| crystal | space group | system | method | remark | result |
|---|---|---|---|---|---|
| MgZnO2 | R-3m, rhombohedral | - | rSCAN | doubtful: it includes the strain energy of another functional's geometry | formation energy -2.30 eV per atom |
| (0001) TaGe2 surface | P6222, hexagonal | thickness t = 17.9 Å | r2SCAN | - | surface energy 1.84 J/m² |